Calculated properties

We ran DFT-PBEsol on Sc6In2O (Fm-3m, #225) and found that its density of states within about 0.4 eV of the Fermi energy is 1.015 states/eV per atom. When Ba2NiO4 (Fmmm) is calculated with r2SCAN-L, the density of states within about 0.4 eV of the Fermi energy is 1.014 states/eV per atom. When a neutral aluminum-on-iron antisite (Al_Fe) (site 1 of 3) in Fe2Pt3Al (Cmmm, #65) (relative to the pure elements, supercell of 36 atoms) is calculated with mBEEF (remark: doubtful: it includes the strain energy of another functional's geometry), the formation energy is -2.01 eV. When the (001) surface of Y2HfP3 (I4/mmm) (16.3 Å film) is calculated with DFT (r2SCAN), the E_surf is 0.82 J m-2. When a neutral fluorine monovacancy (V_F) (next to 1 Al) in artroeite (H2PbAlO2F3) (36-atom supercell) is calculated with hybrid DFT (HSE06), the mean outward relaxation of the nearest neighbours around the defect is 0.166 Å and the max. displacement of host atoms is 0.271 Å. We ran DFT-PBEsol on a (101)-oriented surface of Fe4CoSi (P4/mmm, #123) (t_film = 10.6 Å) and found that its electron work function is 4.21 eV. We ran DFT (r2SCAN) on a (10-10)-oriented surface of Sc4Ru3Ga (R-3m, #166) (t_film = 6.5 Å) and found that its density of states within about 0.2 eV of the Fermi energy is 0.621 states/eV per atom. When Na substituting for Sr in SrZrPI (R3m) (1 in 7) is calculated with OFR2 (remark: doubtful: it includes the strain energy of another functional's geometry), the energy of substitution is 0.80 eV.